r²SCAN run on TaNi₆Al (P6₃/mmc, #194), germanium in an interstitial position (remark: with the framework broken) finished: binding energy of one added Ge atom = -4.18 eV